First-principles data

cesium bisulfide (I4/m), Sb_{S} center, 1 in 8 by MACE-MPA-0 (machine-learned potential) → substitution energy E_sub 2.45 eV